CB4Cl6O [R3m, rhombohedral], at 0.5 gigapascals | rVV10 (remark: doubtful) | conduction-band effective mass: 1.99 m_0
C6H5ClN2O2 [Pc, monoclinic] | revPBE0 | calculated band-gap energy: 3.00 eV